{"formula": "IrSi", "sg": "Pnma", "case": "Cl trapped at a vacancy of Si", "xc": "r2SCAN+rVV10 on rescaled r2SCAN geometries", "remark": "not checked against measurements; the small cell strains the interstitial, raising its energy", "log10 of the vacancy concentration per host atom required to trap 50% of the Cl at 100 °C": -64.5, "log10 of the vacancy concentration per host atom required to trap 50% of the Cl at 400 °C": -36.0, "log10 of the vacancy concentration per host atom required to trap 50% of the Cl at 800 °C": -22.7}
{"formula": "iridium dioxide", "sg": "P42/mnm", "case": "Cl bound to the Ir vacancy", "xc": "RPBE on rescaled r2SCAN geometries", "remark": "not checked against measurements", "log10 of the vacancy concentration per host atom required to trap 50% of the Cl at 100 °C": -44.6, "log10 of the vacancy concentration per host atom required to trap 50% of the Cl at 400 °C": -24.7, "log10 of the vacancy concentration per host atom required to trap 50% of the Cl at 800 °C": -15.4}
{"formula": "titanium monoaluminide", "sg": "P4/mmm", "case": "Cl bound to the Al vacancy", "xc": "RPBE on rescaled r2SCAN geometries", "remark": "not checked against measurements; run without spin, though r2SCAN would give the crystal moments", "log10 of the vacancy concentration per host atom required to trap 50% of the Cl at 100 °C": -44.7, "log10 of the vacancy concentration per host atom required to trap 50% of the Cl at 400 °C": -25.2, "log10 of the vacancy concentration per host atom required to trap 50% of the Cl at 800 °C": -16.1}